Calculated properties

At the r2SCAN with spin–orbit coupling level, electrons in the conduction band of Bi2Te2S [No. 11] (remark: The undoped crystal's own electrons and holes change the coefficient by 10 μV/K or more up to 10¹⁹ per cm³ at 300 K, up to 10²⁰ at 600 K and up to 10²⁰ at 900 K, and the second set's often at heavier doping and lower temperature too. Those values hang on the gap, and on giving electrons and holes the same relaxation time. r2SCAN usually makes a gap too narrow. HSE06 gives these bands a gap of 0.18 eV) shows a Seebeck coefficient (1e+18 cm⁻³ doping, 300 K) of -182 uV/K, a Seebeck coefficient (1e+19 cm⁻³ doping, 300 K) of -181 uV/K, a Seebeck coefficient (1e+20 cm⁻³ doping, 300 K) of -108 uV/K and a Seebeck coefficient (1e+21 cm⁻³ doping, 300 K) of -22 uV/K.

At the HSE06 with spin–orbit coupling level, p-type conduction in wadsleyite (Mg2SiO4) shows a Seebeck coefficient (1e+18 cm⁻³ doping, 300 K) of 707 uV/K, a Seebeck coefficient (1e+19 cm⁻³ doping, 300 K) of 509 uV/K, a Seebeck coefficient (1e+20 cm⁻³ doping, 300 K) of 308 uV/K and a Seebeck coefficient (1e+21 cm⁻³ doping, 300 K) of 93 uV/K.

At the r2SCAN with spin–orbit coupling level, electrons in BaIrP [P213] (remark: The undoped crystal's own electrons and holes change the coefficient by 10 μV/K or more up to 10²¹ per cm³ at 300 K, up to 10²¹ at 600 K and up to 10²¹ at 900 K, and the second set's often at heavier doping and lower temperature too. Those values, of which some even have their sign reversed, hang on the overlap, and on giving electrons and holes the same relaxation time. r2SCAN can close a real gap. HSE06 gives these bands no gap) shows a Seebeck coefficient (1e+18 cm⁻³ doping, 300 K) of -1 uV/K, a Seebeck coefficient (1e+19 cm⁻³ doping, 300 K) of -1 uV/K, a Seebeck coefficient (1e+20 cm⁻³ doping, 300 K) of -1 uV/K and a Seebeck coefficient (1e+21 cm⁻³ doping, 300 K) of -1 uV/K.

At the r2SCAN with spin–orbit coupling level, p-type conduction in MgSb2Te4 [No. 166] (remark: The undoped crystal's own electrons and holes change the coefficient by 10 μV/K or more up to 10¹⁸ per cm³ at 600 K and up to 10¹⁹ at 900 K, and the second set's often at heavier doping and lower temperature too. Those values, of which some even have their sign reversed, hang on the gap, and on giving electrons and holes the same relaxation time. r2SCAN usually makes a gap too narrow. HSE06 gives these bands a gap of 0.48 eV) shows a Seebeck coefficient (1e+18 cm⁻³ doping, 300 K) of 338 uV/K, a Seebeck coefficient (1e+19 cm⁻³ doping, 300 K) of 168 uV/K, a Seebeck coefficient (1e+20 cm⁻³ doping, 300 K) of 70 uV/K and a Seebeck coefficient (1e+21 cm⁻³ doping, 300 K) of 67 uV/K.

At the HSE06 with spin–orbit coupling level, p-type conduction in CaMgP2O7 [No. 2] (remark: The holes are so heavy that they may hop rather than move in bands, which the calculation assumes) shows a Seebeck coefficient (1e+18 cm⁻³ doping, 300 K) of 752 uV/K, a Seebeck coefficient (1e+19 cm⁻³ doping, 300 K) of 554 uV/K, a Seebeck coefficient (1e+20 cm⁻³ doping, 300 K) of 355 uV/K and a Seebeck coefficient (1e+21 cm⁻³ doping, 300 K) of 154 uV/K.

At the r2SCAN with spin–orbit coupling level, electrons in the conduction band of BaS3 [No. 18] shows a Seebeck coefficient (1e+18 cm⁻³ doping, 300 K) of -437 uV/K, a Seebeck coefficient (1e+19 cm⁻³ doping, 300 K) of -244 uV/K, a Seebeck coefficient (1e+20 cm⁻³ doping, 300 K) of -88 uV/K and a Seebeck coefficient (1e+21 cm⁻³ doping, 300 K) of -29 uV/K.

According to HSE06 with spin–orbit coupling, p-type conduction in Pb8Zn(BO3)6 [No. 148] has a Seebeck coefficient (1e+18 cm⁻³ doping, 300 K) of 630 uV/K, a Seebeck coefficient (1e+19 cm⁻³ doping, 300 K) of 432 uV/K, a Seebeck coefficient (1e+20 cm⁻³ doping, 300 K) of 241 uV/K and a Seebeck coefficient (1e+21 cm⁻³ doping, 300 K) of 83 uV/K.

At the r2SCAN with spin–orbit coupling level, electrons in the conduction band of orthorhombic perovskite CaZrS3 shows a Seebeck coefficient (1e+18 cm⁻³ doping, 300 K) of -581 uV/K, a Seebeck coefficient (1e+19 cm⁻³ doping, 300 K) of -388 uV/K, a Seebeck coefficient (1e+20 cm⁻³ doping, 300 K) of -215 uV/K and a Seebeck coefficient (1e+21 cm⁻³ doping, 300 K) of -62 uV/K.